| compound | space group | case | theory | result | expt. |
|---|---|---|---|---|---|
| BaPbZr2O6 | P4/mmm, No. 123 | - | DFT (PBEsol) | lowest optical phonon frequency at Γ (imaginary shown as negative) -97.63 cm-1 | - |
| anatase TiO2 | I41/amd | - | DFT (PBEsol) | lowest optical phonon frequency at Γ (imaginary shown as negative) 139.7 cm-1; average ε∞ 6.715; polarization-averaged long-wavelength refractive index 2.591; refractive index difference ne − no -0.113 | electronic permittivity 6.25 (anatase, single crystal, from square of refractive index), refractive index 2.5 (anatase), size of the birefringence 0.073 (anatase, at 589 nm) |
| ordered Hf0.5Zr0.5SSe | Pm, No. 6 | +0.8% uniaxial strain along [010] | PET-OMat-S+D3(BJ) (machine-learned potential) | lowest optical phonon frequency at Γ (imaginary shown as negative) 68.00 cm-1 | - |
| ZnTiWO6 | Cm, No. 8 | - | PET-OMat-S+D3(BJ) (machine-learned potential) | lowest optical phonon frequency at Γ (imaginary shown as negative) 26.10 cm-1 | - |
| GaP (gallium monophosphide) | R-3m, No. 166 | +1% biaxial strain in the (11-20) plane, other dimensions held | DFT (r2SCAN) | lowest optical phonon frequency at Γ (imaginary shown as negative) 79.00 cm-1; average ε∞ 11.12; polarization-averaged long-wavelength refractive index 3.335 | unstrained GaP (F-43m): electronic permittivity 9.091; unstrained GaP (sphalerite, F-43m): refractive index 3.2 |
| CoAgAl2 | P4/mmm, No. 123 | - | WC | lowest optical phonon frequency at Γ (imaginary shown as negative) 88.49 cm-1 | - |
| YAlGa | Cmcm | - | SevenNet-l3i5 (machine-learned potential) | lowest optical phonon frequency at Γ (imaginary shown as negative) 69.09 cm-1 | - |
| YInGa2N4 | I-4 | - | PET-OMat-S+D3(BJ) (machine-learned potential) | lowest optical phonon frequency at Γ (imaginary shown as negative) 139.6 cm-1 | - |